Computed values

rVV10 run on MgGe₂PbO₅ (P3m1), pressurized to 1 GPa finished: lattice parameter a = 3.359 Å, cell length c = 13.55 Å, mass density = 5.731 g/cm3, mean nearest-neighbour (NN) spacing = 2.120 Å, smallest first-neighbour distance of magnesium = 1.939 Å, d_max from Mg to its first coordination shell = 1.939 Å
PBE run on Y2CoZn4Pb4 (Pmm2), -1% biaxial strain in the (010) plane finished: lattice parameter a = 4.393 Å, b = 4.593 Å, cell length c = 12.08 Å, mass density = 9.042 g/cm3, mean nearest-neighbour (NN) spacing = 2.876 Å, smallest first-neighbour distance of lead = 2.722 Å
PBEsol run on WN (P63/mmc), -1.5% biaxial strain in the (0001) plane finished: lattice parameter a = 2.789 Å, cell length c = 11.60 Å, mass density = 16.82 g/cm3, mean nearest-neighbour (NN) spacing = 2.148 Å, smallest first-neighbour distance of tungsten = 2.130 Å, d_max from W to its first coordination shell = 2.204 Å; vs experimental value: unstrained WN (hexagonal, P-6m2): density = 15940 kg/m³, or 15.94 g/cm³
r2SCAN run on Ti-W compound TiW (P3m1) finished: lattice parameter a = 2.929 Å, cell length c = 13.47 Å, mass density = 11.53 g/cm3, mean nearest-neighbour (NN) spacing = 2.772 Å
r2SCAN run on magnesium zinc oxide (Mg₂ZnO₃) (P6̄m2), ε_biax = -0.5% in the (0001) plane finished: lattice parameter a = 3.458 Å, cell length c = 12.77 Å, mass density = 4.069 g/cm3, mean nearest-neighbour (NN) spacing = 1.997 Å, smallest first-neighbour distance of magnesium = 1.997 Å, d_max from Mg to its first coordination shell = 2.143 Å
r2SCAN run on PbCdTe2 (I4/mcm), at 4.5 GPa finished: lattice parameter a = 7.841 Å, cell length c = 7.275 Å, mass density = 8.535 g/cm3, mean nearest-neighbour (NN) spacing = 2.971 Å, smallest first-neighbour distance of lead = 3.368 Å, d_max from Pb to its first coordination shell = 3.921 Å
PBE run on Cd2SnGeO6 (R3), +2.4% biaxial strain in the (0001) plane finished: lattice parameter a = 5.517 Å, cell length c = 14.88 Å, mass density = 6.506 g/cm3, mean nearest-neighbour (NN) spacing = 2.043 Å, smallest first-neighbour distance of tin = 2.105 Å, d_max from Sn to its first coordination shell = 2.153 Å
PBE+D3(BJ) run on WAs2 (I4/mmm) finished: lattice parameter a = 3.124 Å, cell length c = 10.62 Å, mass density = 10.69 g/cm3, mean nearest-neighbour (NN) spacing = 2.657 Å